{"compound": "B1 magnesium oxide", "system": "oxygen-site carbon, total spin moment of 2 μB in the 0 charge state and 1 μB in the -1 charge state", "method": "DD-r2SCAN", "remark": "such values missed their lab check", "Eem for electron capture at q = 0 (vertical, if radiative) [eV]": 2.39, "vertical absorption energy for exciting a valence band electron to the defect at charge 0 [eV]": 6.23}
{"compound": "alpha-quartz SiO2", "space_group": "P3221", "system": "C on O's site next to a vacancy of O, net spin 1 μB at charge +1 and 2 μB at charge 0", "method": "DD-r2SCAN", "remark": "the spin is unsure; a lower electronic state was found; such values missed their lab check", "Eem for electron capture at q = +1 (vertical, if radiative) [eV]": 2.16, "vertical absorption energy for exciting an electron from the defect at charge 0 to the conduction band [eV]": 7.59, "vertical PL energy, valence band hole captured by the defect at q = 0 [eV]": 2.99, "vertical absorption energy for exciting a valence band electron to the defect at charge +1 [eV]": 8.42}
{"compound": "cubic Y2O3", "space_group": "Ia-3", "system": "Ge on Y's site, on the Y site with 6 O neighbours at a mean 2.28 Å, net spin 1 μB at charge 0 and 0 μB at charge -1", "method": "HSE06", "remark": "one charge is never the lowest (negative U); such energies were too low in their lab check", "Eem for electron capture at q = 0 (vertical, if radiative) [eV]": 0.99, "vertical absorption energy for exciting an electron from the defect at charge -1 to the conduction band [eV]": 4.00}
{"compound": "rutile titanium dioxide", "space_group": "No. 136", "system": "titanium-site gold, total spin moment of 0 μB in the +1 charge state and 1 μB in the 0 charge state", "method": "HISS", "remark": "one charge is never the lowest (negative U); depends on the cell's size; a lower state was found; such values missed their lab check", "Eem for electron capture at q = +1 (vertical, if radiative) [eV]": 0.75, "vertical absorption energy for exciting an electron from the defect at charge 0 to the conduction band [eV]": 3.20}